Simulation summary

| crystal | symmetry | functional | result |
|---|---|---|---|
| Ca2Cu3Ga | No. 194 | r2SCAN | bulk modulus B0 70 GPa |
| ordered TiMnFeGa0.5Al0.5 | No. 115 | r2SCAN | logarithmic volume derivative of the magnetic moment 1.32; bulk modulus B 109 GPa |
| KLiTlBr3 | No. 11 | r2SCAN+rVV10 shifted to the HSE06 gap | long-wavelength limit of the optical refractive index n∞ 1.79; electronic part of the relative permittivity (εel) 3.20; optical constant n at 589 nm 1.84; Δn (long-wavelength limit) 0.044; optical anisotropy Δn (589 nm) 0.051; νd 24 |
| Ti3Zn | No. 223 | r2SCAN | second-order elastic constant C11 221 GPa; second-order elastic constant C12 61.7 GPa; second-order elastic constant C44 61.0 GPa |
| NiTi3Sb2(PO4)6 | R3 | r2SCAN+U | average Ni Bader charge 1.43 e; average Ti Bader charge 2.29 e; average Sb Bader charge 2.08 e; average P Bader charge 3.89 e; average O Bader charge -1.49 e |
| Ti8Si | No. 139 | r2SCAN | real permittivity ε′ at 633 nm -2.2; dielectric loss factor ε″ at 633 nm wavelength 19 |
| Gd4OsCl4 | No. 15 | r2SCAN+rVV10 | energy offset ΔE to the next same-spin valence band 0.02 eV |
| VFe2Zn | Fm-3m | r2SCAN | saturation magnetisation μ_0M_s 0.82 T; spin polarization at the Fermi level -52 % |